Q: What does hybrid DFT (HSE06) give for the (112̄0) surface plane of trigonal WMnBaO₆ (P312) (5.1 Å thin film)?
A: The E_surf is 0.63 J/m^2.

Task: estimate the DFT (LDA) result for the (100) surface plane of tetragonal CuUSb₂ (P4/nmm) (4.3 Å thin film).
Answer: E_surf 1.07 J/m^2

Q: What does BEEF-vdW give for the (101̄0) surface plane of rhombohedral CuCs₅As₂ (R3̄m) (5.3 Å thin film) (remark: doubtful: it includes the strain energy of another functional's geometry)?
A: The E_surf is 0.18 J/m^2.

Task: estimate the HISS result for the (010) surface of Sr4SbBr5 (C2/m) (4.6 Å film) (remark: doubtful: it includes the strain energy of another functional's geometry).
Answer: E_surf 0.36 J/m^2

Task: estimate the DFT (PBEsol) result for the (110) surface plane of orthorhombic IrMg₂Ca (Cmcm) (11.7 Å thin film).
Answer: E_surf 1.11 J/m^2

Q: What does HSE12 give for the (100) surface of BaCu2GaS4 (I-42m) (15.8 Å film) (remark: doubtful: it includes the strain energy of another functional's geometry)?
A: The E_surf is 0.34 J/m^2.

Task: estimate the DFT (r2SCAN) result for the (112̄0) surface plane of rhombohedral LaCsSTe (R3m) (4.5 Å thin film).
Answer: E_surf 0.36 J/m^2

Task: estimate the DFT (r2SCAN) result for the (010) surface plane of monoclinic TaLi₂O₃ (C2/m) (8.8 Å thin film).
Answer: E_surf 1.89 J/m^2

Q: What does hybrid DFT (HSE06) give for the (110) surface plane of monoclinic Cu₃Ni₇ (C2/m) (10.1 Å thin film) (remark: doubtful: it includes the strain energy of another functional's geometry)?
A: The E_surf is 1.20 J/m^2.

Task: estimate the optPBE-vdW result for the (110) surface plane of tetragonal Cu₃Ag₇ (P4mm) (4.0 Å thin film) (remark: doubtful: it includes the strain energy of another functional's geometry).
Answer: E_surf 1.04 J/m^2

Task: estimate the DFT (r2SCAN) result for the (112̄0) surface plane of rhombohedral Au₃RbSi (R3m) (13.6 Å thin film).
Answer: E_surf 0.53 J/m^2

Task: estimate the HSE12 result for the (110) surface of HfAu5Zn4 (P4/mmm) (8.8 Å film) (remark: doubtful: it includes the strain energy of another functional's geometry).
Answer: E_surf 1.07 J/m^2

Task: estimate the PET-OMat-S (machine-learned potential) result for the (100) surface plane of tetragonal Rh₂LaB₂N (I4/mmm) (3.9 Å thin film).
Answer: E_surf 1.54 J/m^2

Q: What does r2SCAN+SOC give for the (101) surface plane of tetragonal PtIr₂Ti₃ (P4/mmm) (11.1 Å thin film) (remark: doubtful: it includes the strain energy of another functional's geometry)?
A: The E_surf is 2.43 J/m^2.

Q: What does HISS give for the (010) surface plane of orthorhombic InZr₅ (Cmmm) (20.4 Å thin film) (remark: doubtful: it includes the strain energy of another functional's geometry)?
A: The E_surf is 1.90 J/m^2.

Task: estimate the DFT (r2SCAN) result for the (100) surface plane of orthorhombic Ti₅Si (Cmmm) (5.9 Å thin film).
Answer: E_surf 1.83 J/m^2